r²SCAN + T-matrix and Boltzmann transport gives Cr on In's site in zinc-blende InAs (F-43m) (charge +1, 2 unpaired electrons, no free-carrier scattering, 1e20 defects/cm³) (remark: this method missed its lab check on dopants that give free carriers; leaves out scattering by the defect's spin or reorientation; the host's gap nearly or wholly closes in this functional) an average phonon-defect relaxation rate 1/τ at 0.5 THz, mass mismatch only of 0.019 ns⁻¹, an average phonon-defect relaxation rate 1/τ at 1 THz, mass mismatch only of 0.43 ns⁻¹, an average phonon-defect relaxation rate 1/τ at 1.5 THz, mass mismatch only of 5.5 ns⁻¹ and an average phonon-defect relaxation rate 1/τ at 2 THz, mass mismatch only of 22 ns⁻¹.

PBEsol (partly with r²SCAN force constants) + T-matrix and Boltzmann transport predicts that Ir on Ge's site in zinc-blende GeSi (F-43m) (ordered model, neutral, 1 unpaired electron, 1e20 defects/cm³) (remark: the same calculation in r2SCAN missed its lab check; leaves out scattering by the defect's spin or reorientation; from a small supercell, whose images affect the defect strongly; the real, disordered material conducts heat much less well) has an average phonon-defect relaxation rate 1/τ at 0.5 THz, mass mismatch only of 0.035 ns⁻¹, an average phonon-defect relaxation rate 1/τ at 1 THz, mass mismatch only of 0.80 ns⁻¹, an average phonon-defect relaxation rate 1/τ at 1.5 THz, mass mismatch only of 9.5 ns⁻¹, an average phonon-defect relaxation rate 1/τ at 2 THz, mass mismatch only of 140 ns⁻¹, an average phonon-defect relaxation rate 1/τ at 3 THz, mass mismatch only of 32 ns⁻¹ and an average phonon-defect relaxation rate 1/τ at 4 THz, mass mismatch only of 33 ns⁻¹.

PBEsol (partly with r²SCAN force constants) + T-matrix and Boltzmann transport gives K on In's site in zinc-blende InP (F-43m) (charge -2, K relaxed off the site, no free-carrier scattering, 1e20 defects/cm³) (remark: the same calculation in r2SCAN missed its lab check on dopants that give free carriers) an average phonon-defect relaxation rate 1/τ at 0.5 THz, mass mismatch only of 0.025 ns⁻¹, an average phonon-defect relaxation rate 1/τ at 1 THz, mass mismatch only of 0.49 ns⁻¹, an average phonon-defect relaxation rate 1/τ at 1.5 THz, mass mismatch only of 3.9 ns⁻¹, an average phonon-defect relaxation rate 1/τ at 2 THz, mass mismatch only of 24 ns⁻¹ and an average phonon-defect relaxation rate 1/τ at 3 THz, mass mismatch only of 75 ns⁻¹.

HSE06 (partly with r²SCAN force constants) + T-matrix and Boltzmann transport gives a Sb substitutional on Se in zinc-blende ZnSe (F-43m) (charge -1, defect conc. 1E20 cm-3, w/o free-carrier scattering) (remark: the same calculation in r2SCAN missed its lab check on dopants that give free carriers; the change in the bonds probably reaches beyond the atoms calculated) an average phonon-defect relaxation rate 1/τ at 0.5 THz, mass mismatch only of 0.0081 ns⁻¹, an average phonon-defect relaxation rate 1/τ at 1 THz, mass mismatch only of 0.19 ns⁻¹, an average phonon-defect relaxation rate 1/τ at 1.5 THz, mass mismatch only of 1.9 ns⁻¹, an average phonon-defect relaxation rate 1/τ at 2 THz, mass mismatch only of 6.3 ns⁻¹ and an average phonon-defect relaxation rate 1/τ at 3 THz, mass mismatch only of 3.4 ns⁻¹.

r²SCAN + T-matrix and Boltzmann transport predicts that a Ge substitutional on Ga in ZnInGaO<sub>4</sub> (R3m) (ordered approximant, net defect charge +1 e, 1×10²⁶ defects/m³, e-ph scattering omitted) (remark: this method missed its lab check on dopants that give free carriers; the real, disordered material conducts heat much less well) has an average phonon-defect relaxation rate 1/τ at 1.5 THz, mass mismatch only of 0.00098 ns⁻¹.